Simulation summary

Hf2 Nb1 Te8 Ti1 (#1), substitutional Br on the Te site (site 8 of 8), site fraction 1/16 / SCAN+rVV10 / density of states N(E) averaged over approximately E$_F$ ± 0.4 eV: 0.465 states/eV per atom
AlB2-type NbB2 (P6/mmm), Ga substituting for Nb, 12.5% Ga / SG4 / density of states N(E) averaged over approximately E$_F$ ± 0.4 eV: 0.365 states/eV per atom
In1 Pt1 Th1 (#189), neutral Th vacancy, 27 atoms/cell / r²SCAN+D3(BJ) / density of states N(E) averaged over approximately E$_F$ ± 0.4 eV: 0.545 states/eV per atom
Ca2Au4AgAl3 (C222), Cu substituting for Au (site 2 of 3), 1 in 12 / vdW-DF2 / density of states N(E) averaged over approximately E$_F$ ± 0.4 eV: 0.420 states/eV per atom
Ca2 Pd6 Sb3 (#157) / HSE06 / density of states N(E) averaged over approximately E$_F$ ± 0.4 eV: 0.242 states/eV per atom
Ag2SnAsSe4 (P1), neutral Se vacancy (next to 3 Ag, 1 As and 2 Sn), 32-atom cell / r2SCAN / density of states N(E) averaged over approximately E$_F$ ± 0.4 eV: 0.273 states/eV per atom
Au12 Ba1 (#12), substitutional Cd on the Au site (site 2 of 3), site fraction 1/24 / HSE06 / density of states N(E) averaged over approximately E$_F$ ± 0.4 eV: 0.215 states/eV per atom
Pd3 W1 (#139), substitutional Li on the Pd site (site 2 of 2), 3.7% Li substitution / rMS-RPBEl / density of states N(E) averaged over approximately E$_F$ ± 0.4 eV: 0.640 states/eV per atom
Ir1 Te2 Zr6 (#157), substitutional W on the Zr site (14-fold site), site fraction 1/18 / r²SCAN+SOC / density of states N(E) averaged over approximately E$_F$ ± 0.4 eV: 0.614 states/eV per atom
Co2 Fe1 Ni6 (#2) / PBEsol / density of states N(E) averaged over approximately E$_F$ ± 0.4 eV: 1.137 states/eV per atom / spin polarisation near the Fermi level: -61.05 % / maximum local spin moment: 2.642 Bohr magnetons
Ge4 Ta1 Zr5 (#83), substitutional In on the Ge site, site fraction 1/12 / r2SCAN / density of states N(E) averaged over approximately E$_F$ ± 0.4 eV: 0.624 states/eV per atom
orthorhombic MnAl$_6$ / PBEsol / density of states N(E) averaged over approximately E$_F$ ± 0.4 eV: 0.345 states/eV per atom
Co1 Ge2 (#225) / LDA / density of states N(E) averaged over approximately E$_F$ ± 0.4 eV: 0.458 states/eV per atom
Ir4 Mo5 Pt2 W1 (#25), neutral Pt on the Mo site (site 3 of 5), 48 atoms/cell / HISS / density of states N(E) averaged over approximately E$_F$ ± 0.4 eV: 0.413 states/eV per atom
Ta2VMoC2 (P3m1), neutral V-on-Mo antisite, 24-atom cell / r²SCAN+SOC / density of states N(E) averaged over approximately E$_F$ ± 0.4 eV: 0.398 states/eV per atom
bcc Ta, substitutional Cr, site fraction 1/32 / HSE06 / density of states N(E) averaged over approximately E$_F$ ± 0.4 eV: 0.992 states/eV per atom